{"compound": "cubic double perovskite Ba2BiTaO6", "system": "ε_[001] = +1.5%, uniaxial", "method": "GGA-PBE", "remark": "without LO-TO splitting", "ω_max(Γ) [cm^-1]": 770}
{"compound": "ordered Ba0.5Sr0.5ZrO3", "space_group": "Imm2", "system": "under 16 GPa pressure", "method": "r²SCAN", "remark": "doubtful", "direction-averaged hole mass m_h (harmonic mean) [m₀]": 7.110}
{"compound": "ordered In0.5Ga0.5S", "space_group": "R3m", "system": "same cell size and shape as InGaSe2", "method": "SevenNet-l3i5+D3(BJ) (machine-learned potential)", "remark": "without LO-TO splitting", "ω_max(Γ) [cm^-1]": 288}
{"compound": "Cs2SnClI5", "space_group": "I4mm", "system": "under 2 GPa pressure", "method": "GGA-PBE", "volume per atom [A^3/atom]": 39.7}